r2SCAN gives Cu2PtSc3O6 (P-3m1) a calculated band-gap energy of 0.00 eV. AMSET without the carriers' screening of phonons (r2SCAN's bands fitted to HSE06's, with spin-orbit coupling) gives NaBiTeSe (No. 166) a hole mobility at 900 K (AMSET) of 2 cm²/Vs, a maximum p-type power factor at 900 K from AMSET of 15.0 μW/(cm K²), a p-type Seebeck coefficient S (10¹⁹ cm⁻³, 900 K, AMSET) of 605 uV/K, a p-type zT_max at 900 K for an assumed κ$_{lat}$ of 1.01, a μ$_h$ (AMSET, 900 K, second-best axis) of 2 cm²/Vs and an inverse hole lifetime due to polar phonons in the impurity-free crystal at 900 K of 506.4 per ps. r2SCAN predicts that zirconium mononitride (ZrN) (No. 194) has a G of 158 GPa and an E-modulus of 394 GPa. In experiments on ZrN (cubic rocksalt, Fm-3m), the shear modulus is 157 GPa. In experiments on ZrN (fcc, Fm-3m), the Young's modulus is 510 GPa. r2SCAN gives Dy14MgZrSe6S18 (C2) a ρ$_{calc}$ of 5.42 g/cm³. r2SCAN+U gives Y$_5$Mo$_2$O$_{12}$ (No. 5) (remark: without scattering by spins) a BTE-calculated LTC along the a axis at 300 K using r2SCAN+U of 2.23 W/(m·K), a lattice thermal conductivity along the b axis at 300 K (BTE, r2SCAN+U) of 1.74 W/(m·K), a κ$_L$ along c at 300 K (r2SCAN+U, phonon BTE) of 1.92 W/(m·K), a phonon thermal conductivity κ$_{ph}$ in the direction where it is highest, from the Boltzmann equation with r2SCAN+U at 300 K of 2.23 W/(m·K) and an average κ$_L$ at 300 K without isotope scattering (r2SCAN+U, phonon BTE) of 1.96 W/(m·K). Boltzmann equation in PET-MAD, on a structure that the potential relaxed and DFT didn't gives ZnS (F-43m) (temperature: 300) an average lattice thermal conductivity at 300 K from the Boltzmann transport equation with a machine-learned potential of 43.98 W/(m·K), a largest eigenvalue of the κ$_l$ tensor at 300 K (MLIP + BTE) of 43.98 W/(m·K), a lattice contribution to the thermal conductivity at 300 K, minimized over direction (Boltzmann equation, ML interatomic potential) of 43.98 W/(m·K), an anisotropy factor κ$_{lat}$(max)/κ$_{lat}$(min) at T = 300 K from the BTE with MLIP force constants of 1.00, an isotropic average of κ$_l$ at 300 K in the absence of isotopic disorder (MLFF-based Boltzmann transport calculation) of 50.24 W/(m·K) and an average fractional linewidth Γ/ω at T = 300 K from the phonon BTE with an ML potential of 1.86 %. Experimentally, it has a thermal conductivity of 27 W/(m K) (cubic, single crystal, undoped). r2SCAN gives BaPd (No. 63) an incompressibility of 34 GPa. HSE06 predicts that Sc$_3$AsSe$_3$ (No. 221) has a calculated band-gap energy of 0.24 eV. a thermal average over PBEsol's bands (fitted to HSE06's, with spin-orbit coupling) predicts that LiNbTcBi (No. 216) (carriers: holes) has a m*$_h$,cond (HSE06 bands) of 0.468 m_e. r2SCANh predicts that Ga$_2$Se$_5$ (No. 18) has a calculated lowest direct bandgap of 1.87 eV, a calculated E$_{gap}$ with SO coupling of 1.84 eV, a ρ$_{calc}$ of 4.80 g/cm³ and an E$_{hull}$ (compound itself excluded from the hull) of 22 meV/atom. r2SCAN gives ThHfZr$_4$Ge$_2$O$_{16}$ (No. 3) (temperature: 300) a κ$_L$,c(300 K) from DFT (r2SCAN) + phonon BTE of 1.76 W/(m·K). r2SCAN predicts that YAgCu$_4$O$_8$ (No. 82) has a volume per atom of 10.8 Å³ per atom. r2SCAN predicts that CsHg$_2$F$_6$ (No. 225) has an rms group velocity of electrons at the Fermi energy of 4.76 10⁵ m/s, a plasma energy along the a direction of 2.82 eV, an intraband plasma frequency for b-axis polarisation of 2.82 eV and an ω$_p$ (E ∥ c) of 2.82 eV. PBEsol gives VTc (Pm-3m) (wavelength: 633, thickness: 10) an average C$_{abs}$/V of a small sphere in water (λ = 400–700 nm) of 6.9 μm² per μm³, an average C$_{abs}$/V of a small sphere in water (λ = 700–1350 nm) of 3.6 μm² per μm³ and an imaginary part of the interband dielectric function averaged over 800–2500 nm of 69.9. an independent-particle absorption spectrum (r2SCAN+rVV10, shifted to G0W0's gap) predicts that chalcopyrite lithium indium ditelluride (gap: G0W0, wavelength: 589, thickness: 500) has a calculated offset of the absorption edge above E$_g$ of 0.07 eV, a refractive index at 589 nm of 2.69 and a birefringence at 589 nm of 0.013. r2SCAN+rVV10 predicts that MgCd2As2 (P42/nmc) has a ρ$_{calc}$ of 5.36 g/cm³, an E$_{hull}$ (compound itself excluded from the hull) of 2 meV/atom and an atomization energy per atom of 2.48 eV atom⁻¹.